Calculated properties

When the (001) surface plane of Al1 In1 Se2 (C2/c) (t_film = 12.3 Å) is calculated with HSEsol, the electron affinity (EA) is 3.79 eV.
When the (110) surface plane of C1 N2 Zn1 (I-42d) (t_film = 6.2 Å) is calculated with r²SCAN+D3(BJ) (remark: doubtful: the cells may differ in a second way, such as a distortion that only some of them made, so their differences needn't come from the stated change), the electron affinity (EA) is 2.45 eV.
We ran r²SCAN on a nanosheet of Bi1 Sb1 Se1 Te2 (remark: doubtful) and found that its electron affinity (EA) is 4.41 eV.
We ran GGA-PBEsol on the (11-20) surface plane of Cd3 Mg1 S3 Se1 (P3m1) (t_film = 8.3 Å) and found that its electron affinity (EA) is 4.11 eV.